Crystal	System	Functional	Remark	Work function with the adsorbate [eV]
pristine RuAl(110)	intact adsorbed pyridine, adsorbed at a surface density of 1.00 × 10¹⁴ per cm²	r²SCAN on r²SCAN+rVV10 geometries	-	4.06
0.25 ML O(hcp)/Ru(0001)-(2×2)	reacted O3 (split into O (on Ru) and O2 (on Ru)), adsorbed at a surface density of 0.99 × 10¹⁴ per cm²	r²SCAN on r²SCAN+rVV10 geometries	other products may be lower	5.74
Mo(110) with half a monolayer of O adsorbed at three-fold hollows in a (2×1) pattern	reacted AlMe2(OiPr) (split into C4H10AlO (on Mo and O) and CH3 (on Mo)), adsorbed at a surface density of 0.89 × 10¹⁴ per cm²	r²SCAN on r²SCAN+rVV10 geometries	other products may be lower	4.04
Ir(111), with a quarter layer of O in fcc hollows (2×2)	reacted SiH3Cl (split into ClSi (on Ir and O), 2 × H (on Ir) and OH (with O from the slab, with no bond to the surface)), coverage 0.98 per nm²	r²SCAN on r²SCAN+rVV10 geometries	other products may be lower	5.79
clean CoSi₂(111) surface with Si–Co–Si trilayer termination	intact adsorbed OH, adsorbed at a surface density of 0.91 × 10¹⁴ per cm²	r²SCAN on r²SCAN+rVV10 geometries	-	5.00
TiN(111), with a full layer of O in the places of the next N, and H on one O in three	intact adsorbed HfBr4, coverage 1.08 per nm²	r²SCAN on r²SCAN+rVV10 geometries	an idealized termination	5.55
Cu(111) (clean surface)	intact adsorbed MoF6, adsorbed at a surface density of 1.14 × 10¹⁴ per cm²	r²SCAN on r²SCAN+rVV10 geometries	-	5.91
bare, distorted (100) surface of cubic TaN	intact adsorbed hexafluoroacetylacetone (enol), adsorbed at a surface density of 0.65 × 10¹⁴ per cm²	r²SCAN on r²SCAN+rVV10 geometries	the thin slab distorts; the surface is metastable, as it has a lower form	3.86
W(110) (clean surface)	reacted Mo(NMe2)4 (split into C8H22MoN4 (on W) and 2 × H (on W)), adsorbed at a surface density of 0.88 × 10¹⁴ per cm²	r²SCAN on r²SCAN+rVV10 geometries	other products may be lower	3.58
pristine NiAl(110)	intact adsorbed HfCp(NMe2)3, adsorbed at a surface density of 1.08 × 10¹⁴ per cm²	r²SCAN on r²SCAN+rVV10 geometries	-	3.04
Co(0001) (clean surface)	intact adsorbed SiMe3(NMe2), adsorbed at a surface density of 1.19 × 10¹⁴ per cm²	r²SCAN on r²SCAN+rVV10 geometries	-	3.48
bare NiSi(010), in the setting Pnma, whose b is the shortest axis	reacted acetic acid (split into C2H3O (on Ni and Si) and OH (on Si)), coverage 0.89 per nm²	r²SCAN on r²SCAN+rVV10 geometries	the thin slab distorts; the surface is metastable, as it has a lower form; other products may be lower	4.75
Rh(111) (clean surface)	adsorbed product of the step CoCp(CO)2 → Co(C5H5)(CO)* + CO*, adsorbed at a surface density of 1.01 × 10¹⁴ per cm²	r²SCAN on r²SCAN+rVV10 geometries	the product may have lower forms	4.66